Calculated properties

At the rev-vdW-DF2 level, ZrSe3 (space group P21/m) shows a calculated band gap E_g of 0.1 eV. When it is measured, the optical gap is 1.2 eV (ZrSe3 type, optical absorption).